Calculated properties

[the study of adsorption in BEEF-vdW (on RPBE's structures)] Nb10O23 (space group C2/m), (001) surface plane: spread of the adsorption energy of H over BEEF-vdW's ensemble = 0.26 eV
[DFT (r2SCAN)] Na2TaW5N8 (space group Pmmn): shear modulus = 166 GPa, Young's modulus = 408 GPa
[DFT-PBEsol] YbRh2Ge2 (space group P4/nmm): volume = 17.3 Å³ per atom
[r²SCAN+rVV10] YAlGeTe (space group P-3m1): shear modulus = 20 GPa, Young's modulus = 51 GPa
[DFT (r2SCAN)] Sr4Ca6(O2)(PO4)6 (space group P3): volume = 13.2 Å³ per atom
[an optimally tuned hybrid (PBE-based)] Cs2CuAsSe4 (space group I-4): tuned share of exact exchange at short range = 29.5 %, spread of the Wannier function that it's tuned on = 4.45 Å²
[B3LYP] Sn12Ge11SeO48 (space group P2/m): formation energy = -1.54 eV per atom
[r²SCAN+rVV10] NaLi2Sb (space group Fm-3m): formation energy = -0.70 eV per atom
[RPBE] Ni2MnGa (space group I4/mmm), (112) surface plane (remark: relaxed again to a c axis 6% longer than its try's): adsorption energy of C by RPBE = 2.23 eV, adsorption energy of O by RPBE = 0.14 eV, adsorption energy of C less that of O by RPBE = 2.10 eV
[DFT (r2SCAN)] Co3Ni4 (space group I4/mmm): bulk modulus = 222 GPa
[hybrid DFT (HSE06)] MgAl2Si10O24 (space group Cm): calculated band gap = 6.65 eV
[DFT (r2SCAN)] BaCuGa (space group Pnma), (211) surface: work function = 2.33 eV
[DFT (r2SCAN)] Rb2CaO2 (space group Pbcn): volume = 22.2 Å³ per atom
[the study of adsorption in HSE06 (starting from r²SCAN+rVV10's structures)] KBe6I13 (space group R-3), (02-21) surface: adsorption energy of CO by HSE06 = -0.59 eV
[DFT (r2SCAN)] CsCo6Ge8 (space group P6/mmm): net magnetic moment = 0.00 μB per atom
[DFT (r2SCAN)] Zr7Ni8AlAs8 (space group Pm): volume = 15.3 Å³ per atom
[DFT (r2SCAN)] ThTc2 (space group P63/mmc): bulk modulus = 171 GPa
[r²SCAN+U] Mn3In3TiSbO12 (space group R3): energy of the cheapest swap of two unlike atoms = 0.05 eV
[DFT (r2SCAN)] Ti4GaC3 MAX phase: shear modulus = 149 GPa, Young's modulus = 353 GPa
[r²SCAN+rVV10] BaAc2Te4 (space group I-42d): density = 7.13 g/cm³, energy above competing phases = -32 meV/atom, cohesive energy = 4.83 eV/atom
[DFT (r2SCAN)] ZrPdSi (space group Pnma): density = 7.61 g/cm³, energy above competing phases = -110 meV/atom, cohesive energy = 5.86 eV/atom, states at Fermi level = 0.07 per eV per atom
[DFT (r2SCAN)] Sc3NiPt2 (space group P-3m1): density = 9.46 g/cm³, energy above competing phases = 1 meV/atom, cohesive energy = 5.73 eV/atom, states at Fermi level = 0.59 per eV per atom
[DFT (r2SCAN)] ThNbC2 (space group R-3m): mean surface energy of the equilibrium shape = 1.11 J/m², share of the equilibrium shape on its main form of face = 94 %, flatness of the equilibrium shape = 1, elongation of the equilibrium shape = 1.07, sphericity of the equilibrium shape = 0.83, formation energy of a 5 nm particle = -0.277 eV per atom
[DFT-PBEsol] ordered Hf0.25Zr0.75N (space group Pm-3m): net magnetic moment = 0.00 μB per atom
[DFT (r2SCAN)] Ag15Sn2P15N32 (space group I-4), (110) surface plane (remark: may be polar): surface energy = 1.48 J/m²
[DFT (r2SCAN)] LiRuO3 (space group R-3): mean surface energy of the equilibrium shape = 0.55 J/m², share of the equilibrium shape on its main form of face = 60 %, flatness of the equilibrium shape = 3.34, elongation of the equilibrium shape = 1, sphericity of the equilibrium shape = 0.72, formation energy of a 5 nm particle = -1.394 eV per atom
[r²SCAN+rVV10] La2SnO2Cl (space group P4/nmm): density = 6.04 g/cm³, energy above competing phases = 0 meV/atom, cohesive energy = 6.15 eV/atom, states at Fermi level = 0.10 per eV per atom
[DFT-PBEsol] Mg3RuIr6ZnP6 (space group R-3m): shear modulus = 82 GPa, Young's modulus = 217 GPa
[DFT (r2SCAN)] Mg11Zn4VSe16 (space group I4/mmm): largest atomic moment = 2.45 μB, magnetisation = 0.05 T, size of the spin polarisation at Fermi level = 88 %, lead of parallel spins over the best other order = 6 meV per magnetic atom
[DFT (r2SCAN)] LaCuOSe (lanthanum copper oxyselenide) (space group P4/nmm), (101) surface plane: surface energy = 0.74 J/m²
[the study of doping limits (r²SCAN, against HSE06's band edges)] ZnSiAs2 (zinc silicon arsenide) (space group Pna21): p-type doping limit above the valence-band top = -0.45 eV, n-type doping limit below the conduction-band bottom = 0.46 eV
[DFT (r2SCAN)] ZnGa4As4Te (space group I-4): volume = 23.9 Å³ per atom